Computed values

At the WC level, orthorhombic SnPb₃S₃Se (space group Pmmm) (remark: doubtful: it includes the strain energy of another functional's geometry) shows a ΔE_mix vs. Pmmm Pb₄S₃Se and Pmmm Sn₄S₃Se of 4.270 meV atom⁻¹.